r2SCAN+rVV10 shifted to the HSE06 gap predicts that RbAlBr6 [P1] has a theoretical absorption onset relative to the band gap of 0.04 eV, a direct-transition absorption onset at α = 10 × 10⁴ cm⁻¹ of 3.37 eV, a direct optical absorption coefficient α at λ = 589 nm of 0.00 per μm and an ideal PCE at 0.5 μm absorber thickness (direct transitions only) of 1.9 %.